First-principles data

ScHfZrIn in P4/nmm by DFT (r2SCAN) → net spin moment 0.00 μB/atom
La2TeI2 in R-3m, #166 by r2SCAN+rVV10 → occupied Te 5p band center relative to the Fermi level -4.19 eV, I 5p orbital occupancy per atom 5.2, occupied I 5p band center relative to the Fermi level -4.35 eV